CH3CHI_ads on platinum (111) by optB88-vdW//rev-vdW-DF2 (remark: the same calculation in rev-vdW-DF2 missed its lab check) → formation energy w.r.t. CH4(g) + HI(g) + H2(g) 0.24 eV
CH3C(C)C(C)CH3 adsorbed on Ru/Si-terminated CsCl-type RuSi(110) precovered with 14.4 Si per nm², 0.97 nm² cell by optB88-vdW//rev-vdW-DF2 (remark: the same calculation in rev-vdW-DF2 missed its lab check on clean surfaces; the surface itself rearranges; the layer rearranges into a higher form than its reference, and a lower one may exist) → formation energy w.r.t. CH4(g) + H2(g) 5.59 eV, shift in adsorption energy vs. the clean surface (positive if weaker) -0.61 eV
NH2(ads) on CH2CHCH2-precovered Ir(211) with a CH2CHCH2 areal density of 1.8 × 10^14 cm⁻², 1.09 nm² cell by r²SCAN+rVV10//rev-vdW-DF2 (remark: the same calculation in rev-vdW-DF2 missed its lab check on clean surfaces) → formation energy w.r.t. NH3(g) + H2(g) -1.16 eV, shift in adsorption energy vs. the clean surface (positive if weaker) 0.26 eV
SiHCl2 adsorbate on CoSi2(111) (Si termination) precovered with diisopropyl-diazabutadiene at 0.7 nm⁻², 1.49 nm² cell, iPr-dad: 1,4-diisopropyl-1,4-diazabutadiene by RPBE//rev-vdW-DF2 (remark: the same calculation in rev-vdW-DF2 missed its lab check on clean surfaces) → formation energy w.r.t. HCl(g) + SiH4(g) + H2(g) -1.86 eV
H_i near the Si3N4/Al0.25Ga0.75N interfaces (polar faces of Al0.25Ga0.75N), 0.1 Å into the amorphous Si3N4 from interface 2, the N face, (000-1), of Al0.25Ga0.75N against Si3N4, bonded to 1 N at charge +1, bonded to 1 Si at charge -1, Fermi level at the VBM of Al0.25Ga0.75N, against H2 molecules by HSE06 (remark: one site in one model; the H stays a proton, with its electrons on the stack's own atoms; not checked against measurements) → ΔE_f, charge state 0 0.25 eV
NiCl at Ni-terminated Ni2Si(100) (δ phase, b < a < c axis convention) precovered by 5.7 Cl per nm², 1.05 nm² cell by optB88-vdW//rev-vdW-DF2 (remark: the same calculation in rev-vdW-DF2 missed its lab check on clean surfaces; an adsorbed state may be short-lived) → formation energy relative to Ni(s), HCl(g) and H2(g) -1.05 eV, shift in adsorption energy vs. the clean surface (positive if weaker) 0.29 eV
an O vacancy near the interface of amorphous La2O3 on amorphous HfO2, 2.3 Å into the amorphous La2O3 from interface 1, at a site bonded to 4 La, Fermi level at the VBM of amorphous La2O3, against O2 molecules by HISS (remark: one site in one model; not checked against measurements) → ΔE_f, charge state 0 6.20 eV, ΔE_f, charge state -1 10.78 eV
CHCHC at Al-terminated ZrAl3(110) (D0₂₃ phase) by r²SCAN+rVV10//rev-vdW-DF2 (remark: the same calculation in rev-vdW-DF2 missed its lab check) → formation energy w.r.t. CH4(g) + H2(g) 4.03 eV
W on the Si site near the interface of Si4O5N2 on Si(001), 1.4 Å into the amorphous Si4O5N2 from interface 2, at a site bonded to 1 N + 3 O, Fermi level at the VBM of Si, against bcc W and Si by r²SCAN (remark: one site in one model; not checked against measurements) → ΔE_f, charge state +1 4.75 eV, ΔE_f, charge state 0 5.11 eV
Ru(acac) adsorbed on Al-terminated RuAl(100) precovered with 7.4 Al per nm², 1.61 nm² cell, acac: acetylacetonate by RPBE//rev-vdW-DF2 (remark: the same calculation in rev-vdW-DF2 missed its lab check on clean surfaces; the surface itself rearranges) → formation energy relative to Ru(s), CH4(g), H2O(g) and H2(g) 5.16 eV
N* on I-precovered, Al/Co-terminated CoAl(110) (3.3 I/nm²), 0.91 nm² cell by r²SCAN+rVV10//rev-vdW-DF2 (remark: the same calculation in rev-vdW-DF2 missed its lab check on clean surfaces; the slab's lower magnetic state isn't used) → formation energy w.r.t. NH3(g) + H2(g) 0.15 eV, shift in adsorption energy vs. the clean surface (positive if weaker) 0.13 eV
O vacancy near the interface of amorphous Al2O3 on monolayer WSe2, 3.8 Å into the amorphous Al2O3 from interface 2, at a site bonded to 3 Al, Fermi level at the VBM of monolayer WSe2, against O2 molecules by r²SCAN+rVV10 (remark: one site in one model; not converged with the cell's size; a lower structure may be missing; not checked against measurements) → ΔE_f, charge state +2 3.40 eV
CH2CHCHC adsorbed on the Al/Cu-terminated (001) surface of η2-CuAl, indexed with b < c < a by rev-vdW-DF2 (remark: this method missed its lab check) → formation energy w.r.t. CH4(g) + H2(g) 4.60 eV
In_P in the vicinity of the Al2O3/InP(001) (In-terminated) interface, 4.7 Å into the InP from interface 2, the lower cation-terminated (001) face of InP against Al2O3, at a site bonded to 4 In, Fermi level at the VBM of InP, against tetragonal In and black P by HISS (remark: one site in one model; includes a wider rearrangement of the stack; not converged with the cell's size; a hybrid's energy for a metal is a doubtful reference; not checked against measurements) → ΔE_f, charge state +4 0.64 eV, ΔE_f, charge state +3 0.99 eV
Cl on O's site in amorphous InGaZnO4 of low density (4.75 g/cm³), at an O site originally bonded to Zn at 2.06 Å, In at 2.07 Å, In at 2.09 Å, Fermi level at the conduction band minimum, against ½Cl2 and ½O2 by r²SCAN (remark: a learned potential made the glass; not checked against measurements; one site in one model; includes a lasting rearrangement of the glass) → ΔE_f (charge +1) 0.40 eV
SiCl3 on Si-terminated NbSi2(10-12) with 3.9 preadsorbed Si atoms per nm², 1.53 nm² cell by r²SCAN+rVV10//rev-vdW-DF2 (remark: the same calculation in rev-vdW-DF2 missed its lab check on clean surfaces; the surface itself rearranges; the search may have missed a lower arrangement of the layer) → formation energy w.r.t. HCl(g) + SiH4(g) + H2(g) -3.59 eV, shift in adsorption energy vs. the clean surface (positive if weaker) -0.29 eV
interstitial H defect in the near-interface region of an amorphous HfO2/monolayer WS2 stack, 0.4 Å into the monolayer WS2 from interface 2, bonded to 1 O at charge +1, bonded to 1 Hf at charge -1, Fermi level at the VBM of monolayer WS2, against H2 molecules by HSE06+D3(BJ) (remark: one site in one model; not checked against measurements) → ΔE_f, charge state 0 1.77 eV, ΔE_f, charge state -1 3.01 eV
vacant O site near the interface between SiO2 and relaxed Si0.25Ge0.75(001), 5.6 Å into the amorphous SiO2 from interface 2, at a site bonded to 2 Si, Fermi level at the VBM of Si0.25Ge0.75, against O2 molecules by HISS (remark: one site in one model; not checked against measurements) → ΔE_f, charge state 0 5.99 eV
Al(dmap) adsorbed on Al-terminated NiAl(100), dmap: 1-dimethylamino-2-propoxide by rev-vdW-DF2 (remark: this method missed its lab check) → formation energy (reference states: Al(s), CH4(g), H2O(g), NH3(g), H2(g)) 1.63 eV
atomic H adsorbed on Al-terminated θ-CuAl2(001) precovered with 2.2 Me-amd per nm², 1.83 nm² cell, Me-amd: N,N'-dimethylacetamidinate by RPBE//rev-vdW-DF2 (remark: the same calculation in rev-vdW-DF2 missed its lab check on clean surfaces; the layer has a lower arrangement that the search missed) → formation energy relative to H2(g) -0.12 eV
CH3CHOH(ads) on Ru(0001) precovered with cyclopentadienyl (Cp) groups at 1.9 per nm², 1.59 nm² cell by r²SCAN+rVV10//rev-vdW-DF2 (remark: the same calculation in rev-vdW-DF2 missed its lab check on clean surfaces) → formation energy w.r.t. CH4(g) + H2O(g) + H2(g) 1.51 eV
oxygen interstitial close to the amorphous Al2O3/amorphous In3GaZn2O8 interface, 1.4 Å into the amorphous Al2O3 from interface 2, bonded to 1 Al + 2 O at charge +2, bonded to 3 Al + 1 In at charge -2, Fermi level at the VBM of amorphous In3GaZn2O8, against O2 molecules by HISS (remark: one site in one model; not checked against measurements) → ΔE_f, charge state +2 0.06 eV, ΔE_f, charge state +1 0.47 eV, ΔE_f, charge state 0 1.06 eV, ΔE_f, charge state -1 3.20 eV
oxygen vacancy near the a-La2O3/a-SiO2 interface, 2.4 Å into the amorphous La2O3 from interface 1, at a site bonded to 3 La, Fermi level at the VBM of amorphous La2O3, against O2 molecules by HSE06 (remark: one site in one model; not checked against measurements) → ΔE_f, charge state +1 1.76 eV, ΔE_f, charge state 0 5.63 eV, ΔE_f, charge state -1 9.95 eV
CH2CH adsorbed on the Si/Ti-terminated Ti5Si3(0001) surface by RPBE//rev-vdW-DF2 (remark: the same calculation in rev-vdW-DF2 missed its lab check; the program warned about an electronic state; some starts fell apart, so it may be short-lived) → formation energy w.r.t. CH4(g) + H2(g) 1.71 eV
V_O in a-In-Si-Zn-O (In:Si:Zn = 3:1:2), mean over 6 sites with 3 In + 1 Zn around the O site, Fermi level at the conduction band minimum, against ½O2 by HSE06 (remark: a learned potential made the glass; not checked against measurements) → ΔE_f (charge +2) 2.75 eV
Sn on Zn's site near the interface of amorphous Al2O3 on amorphous InGaZn4O7, 1.4 Å into the amorphous InGaZn4O7 from interface 2, at a site bonded to 4 O, Fermi level at the VBM of amorphous InGaZn4O7, against grey Sn and hcp Zn by HSE06 (remark: one site in one model; a hybrid's energy for a metal is a doubtful reference; not checked against measurements) → ΔE_f, charge state +1 -0.45 eV, ΔE_f, charge state 0 1.31 eV
near-interface N vacancy in Al2SiO5/GaN(0001), 1.5 Å into the GaN from interface 1, the Ga face, (0001), of GaN against Al2SiO5, at a site bonded to 4 Ga, Fermi level at the VBM of GaN, against N2 molecules by HISS (remark: one site in one model; not checked against measurements) → ΔE_f, charge state 0 4.50 eV, ΔE_f, charge state -1 7.76 eV, ΔE_f, charge state -3 17.62 eV
atomic Al adsorbed on Al/Rh-terminated RhAl(110) precovered with 5.9 Cl per nm², 1.01 nm² cell by rev-vdW-DF2 (remark: this method missed its lab check on clean surfaces; an adsorbed state may be short-lived) → formation energy relative to Al(s) -0.14 eV, shift in adsorption energy vs. the clean surface (positive if weaker) 0.46 eV
vacant O site near the interface of orthorhombic-phase Hf0.5Zr0.5O2(100) on amorphous Al2O3, 0.1 Å into the amorphous Al2O3 from interface 2, at a site bonded to 2 Al + 1 Hf + 1 Zr, Fermi level at the VBM of orthorhombic Hf0.5Zr0.5O2, against O2 molecules by r²SCAN (remark: one site in one model; a lower structure may be missing; not checked against measurements) → ΔE_f, charge state +2 -0.91 eV
Zr(CH3O)(MeCp) adsorbed on Si-terminated ZrSi2(021) (axes c < a < b) by RPBE//rev-vdW-DF2 (remark: the same calculation in rev-vdW-DF2 missed its lab check) → formation energy relative to Zr(s), CH4(g), H2O(g) and H2(g) 5.33 eV
a Si vacancy near the interface of Al2O3 on Si(001), 1.8 Å into the Si from interface 2, the lower (001) face of Si against Al2O3, at a site bonded to 4 Si, Fermi level at the VBM of Si, against Si by HISS (remark: one site in one model; a nearby site is lower; a lower state of another sort isn't counted; includes a wider rearrangement of the stack; the carrier is trapped on other atoms nearby; not checked against measurements) → ΔE_f, charge state -1 3.19 eV, ΔE_f, charge state -2 4.68 eV
SiHCl2 on the Co/Si-terminated (100) surface of CoSi at an initial Cl coverage of 8.5 atoms nm⁻², 1.17 nm² cell by RPBE//rev-vdW-DF2 (remark: the same calculation in rev-vdW-DF2 missed its lab check on clean surfaces; the surface itself rearranges) → formation energy w.r.t. HCl(g) + SiH4(g) + H2(g) 0.63 eV